Calculated properties

crystal; case; method; remark; lower limit of log10 of the uptake rate on TiN(100) over that on SiO2 at 250 °C; log10 of the TiN(100)/SiO2 uptake rate ratio, upper limit, at 250 °C
adsorbate-free TiN(100) paired with non-crystalline SiO2 bearing 4.1 OH per square nanometre; "initial uptake of tricarbonyl(cycloheptatriene)molybdenum after the inhibitor (dimethylamino)trimethylsilane (100 Pa; a full layer wherever it stays), precursor pressure of 10 Pa"; transition-state theory on rev-vdW-DF2//r2SCAN+rVV10 (no better than guessing on published processes); "this method missed its lab check on sticking probabilities; first steps on ideal surfaces, not a film's selectivity; one patch of a glass that a learned potential made; the limits are for a further step that takes 1 s or no time; the slab has a lower form; this approach missed its lab check on selectivity; uptake on SiO2 is rough; uptake on TiN(100) may be too high"; 21.0; 22.7